Calculated properties

With r2SCAN, we obtain for InF3 (indium fluoride) [Pm-3m, #221] a frequency of the highest polar LO mode of 628 1/cm.